Simulation summary

TiAlN2 (No. 141), ordered alloy; optB86b-vdW on r2SCAN geometries; formation energy -1.54 eV/atom
C (No. 227), primary C recoil, 184-atom simulation box at 0 K, 4 bonded C neighbours, knock-on along [-0.04 -0.73 1] at 35° to the direction towards one of them, C atom 2.5 Å forward along the recoil axis and 0.4 Å off it; r2SCAN molecular dynamics (remark: not checked against measurements; from the kinematics of one head-on collision with a free atom); minimum Xe ion energy to give the threshold recoil (for any lasting damage) 84.6 eV; minimum electron energy to give the threshold recoil (for any lasting damage) 127 keV
CH3C(O)CHC(O)CH2O adsorbed on Cu(111); rev-vdW-DF2 (remark: this method missed its lab check); formation energy (against CH4(g), H2O(g) and H2(g)) 6.23 eV
amorphous GaZnO_x (Ga/Zn = 1/5), H that isn't a hydroxyl's at an O vacancy holding one H (charge 0; with one electron trapped on metals); LAK on r2SCAN geometries (remark: not checked against measurements; a learned potential made the glass; such forms are almost never the stable ones; some sites may ionize in a larger cell; some sites aren't minima in HSE06); isotropic ¹H hyperfine coupling (mean over 11 sites) 52 MHz; isotropic ¹H hyperfine coupling (lowest of 11 sites) 5 MHz; isotropic ¹H hyperfine coupling (highest of 11 sites) 201 MHz; scatter (1σ) of the isotropic ¹H hyperfine coupling (over 11 sites) 56 MHz